Computed values

According to rev-vdW-DF2, solid Al(iPr-guan)(NMe2)2 (P21/c molecular crystal with 4 formula units in the primitive unit cell) (remark: this method missed its lab check on differences between like compounds; this functional's sublimation energies depend on the pseudopotentials) has a static sublimation energy (no vibrations) of 113.1 kJ/mol, a sublimation enthalpy at 298 K (estimated as the static energy minus 2RT) of 108.1 kJ/mol, an energy to separate the crystal into unrelaxed molecules of 118.8 kJ/mol and an energy change of a free molecule on relaxing from its shape in the crystal of -5.7 kJ/mol.